DFT results

HSE06 hybrid DFT predicts that KBi(CO₃)₂ (C2/c, no. 15) has a magnetic moment of 0.00 μ_B/atom.

r2SCAN meta-GGA predicts that La2TlIn (P4/mmm) has a modulus of rigidity (G) of 20 GPa and a modulus of elasticity in tension of 53 GPa.

HSEsol gives AlGe₂₆Te₂₇ (Fm3̄m, no. 225) a mass density of 6.38 g/cm^3 and an E_hull (compound itself excluded from the hull) of 45 meV atom⁻¹.

HSE06 hybrid DFT gives Pb₇In₁₆TiO₄₀ (Fmm2, no. 42) a calculated electronic band gap of 1.83 eV.

band alignment in G0W0 (on r2SCAN's bands) gives the (010) wolframite-type ZnMoO₄ surface an E_vac − E_VBM at the G0W0 level of 8.13 eV and a G0W0 electron affinity of the most stable surface of 4.50 eV.

r2SCAN, against HSE06's band edges gives a H interstitial defect in SnTaO₃ (C2, no. 5) a ΔE_form(H_i, q = +1) at the VBM of -0.03 eV.

r2SCAN meta-GGA predicts that V₄Pd₅ (I4/mmm, no. 139) has an average volume per atom of 14.5 Å³/atom.

r2SCAN meta-GGA predicts that Nb4SnC3 (P63/mmc) has a degree of elongation of the equilibrium particle shape of 1, a flatness of the Wulff polyhedron of 1.15, a surface area fraction of the dominant form on the equilibrium crystal shape of 48 %, a Wulff-averaged surface energy of 1.83 J m⁻², a formation energy E_f of 5 nm NPs of -0.380 eV per atom and an ECS sphericity of 0.93.

r2SCAN meta-GGA predicts that Bi₈In₄Nb₃ReO₂₈ (P1, no. 1) has a calculated electronic band gap of 0.54 eV.

r2SCAN meta-GGA gives the (10-11) surface of TlMo6Se8 (R-3) a ΔE_ads of undissociated CO₂ at the r²SCAN level of -0.35 eV.

the study of a defect (r2SCAN, against HSE06's band edges, with one trapped carrier's self-interaction removed) predicts that a Na interstitial defect in cubic ZrW₂O₈ (P2₁3, no. 198) has a ΔHf of the defect at EF = E_VBM + Eg/2 in its most favorable growth limit of -0.18 eV and a formation energy of the interstitial with the Fermi level at midgap, referenced to the pure element of -2.87 eV.

DD-r2SCANH with spin-orbit coupling predicts that Ca3MoO6 (R-3) has an Eg^dir − Eg (DD-r2SCANH) of 0.00 eV.

HSE06 hybrid DFT predicts that Ba₃WO₆ (Fm3̄m, no. 225) has a calculated direct band gap of 4.13 eV.

r2SCAN meta-GGA predicts that the (114) Ni₃Pt₄Zn surface (I4/mmm, no. 139) has a work function φ of 4.96 eV.

the study of adsorption in HSE06+D4 (starting from r2SCAN's structures) predicts that the (010) M′-SmTaO₄ surface has a ΔE_ads(OH) at the HSE06-D4 level of 1.89 eV.

r2SCAN+U, for its lowest face predicts that monoclinic Y₂MoO₆ has a surface energy of 0.87 J m⁻² and a surface IP of 6.51 eV.

an optimally tuned hybrid (PBE-based, with a spin-orbit correction) predicts that YSb3S6 (P21/m) has an excess of the minimum direct energy gap over Eg as predicted by the optimally tuned hybrid of 0.00 eV.

HSE06 hybrid DFT predicts that Ba₂ZnSb₂ (Ibam, no. 72) has a calculated direct band gap of 0.99 eV.

r2SCAN meta-GGA predicts that Hf2C (P-3m1) has a magnetic moment of 0.00 μ_B/atom.

r2SCAN, against HSE06's band edges predicts that an As-on-S substitution in ZnAlPS (R3m, no. 160) has an acceptor energy level EA measured from the top of the valence band of 0.70 eV and a trap depth of the deepest defect level, relative to the nearest band edge of 0.70 eV.

HSE06 with spin-orbit coupling where it matters, at 300 K predicts that MgGa2SnN4 (I-42m) has a density of states effective mass of holes calculated with the HSE06 hybrid functional of 2.23 m_0.

r2SCAN meta-GGA predicts that DyAg₄Cd (F4̄3m, no. 216) has a B0 of 93 GPa.

HSE06 with spin-orbit coupling where it matters, averaged at 300 K, over all directions gives ordered InSb₀.₅P₀.₅ (I4̄2d, no. 122) an average effective mass of holes with the HSE06 hybrid functional of 0.35 m_0.

r2SCAN meta-GGA predicts that the (11̄1) NaNd₃MnTi₃O₁₂ surface (P1, no. 1) has an E_surf of 1.36 J m⁻².

RPBE gives the (001) Ca₄Zn₃Al surface (Pmm2, no. 25) a DFT (RPBE) adsorption energy for N* of -0.59 eV.

RPBE gives the (111) Co₂MnGa surface (P4/mmm, no. 123) (slab: large) a DFT (RPBE) adsorption energy for H* of -0.62 eV, a DFT (RPBE) adsorption energy for S* of -1.82 eV and a difference in energy of adsorption (H minus S) at the GGA-RPBE level of 1.20 eV.

r2SCAN meta-GGA predicts that V₂CAs MAX phase has a modulus of rigidity (G) of 130 GPa and a modulus of elasticity in tension of 324 GPa.

derived from HSE06, and from the study of doping limits (r2SCAN+rVV10, against HSE06's band edges) gives Cu2ZnSiSeS3 (Cm) an energy difference between the n-type and p-type doping limits of 0.65 eV.

r2SCAN+rVV10 gives ZrTaN2 (P4/mmm) a B0 of 310 GPa.

HSE06 hybrid DFT gives SiPN₃ (Cc, no. 9) a calculated direct band gap of 5.84 eV.

r2SCAN meta-GGA predicts that pseudocubic Si3P4 (P-43m) has a modulus of rigidity (G) of 62 GPa and a modulus of elasticity in tension of 146 GPa.

r2SCAN meta-GGA gives ordered Sn₀.₅Ge₀.₅O₂ (P2₁/c, no. 14) a magnetic moment of 0.00 μ_B/atom.